Crystal; Symmetry; Theory; Computed band-gap energy [eV]
SnGe; Pmna; HSEsol; 0.00